crystal  case  method  remark  binding energy of occupied level 18, counted from the highest, with levels of like energy grouped [eV]  binding energy of occupied level 19, counted from the highest, with levels of like energy grouped [eV]  binding energy of occupied level 20, counted from the highest, with levels of like energy grouped [eV]  binding energy of occupied level 21, counted from the highest, with levels of like energy grouped [eV]  binding energy of occupied level 22, counted from the highest, with levels of like energy grouped [eV]  binding energy of occupied level 23, counted from the highest, with levels of like energy grouped [eV]
gaseous BBr3(thf)  name: tribromo(tetrahydrofuran)boron  G0W0@ωB97X-D3(BJ)//ωB97X-D3(BJ)  not checked against measurements  21.1  21.5  23.1  23.2  24.3  25.2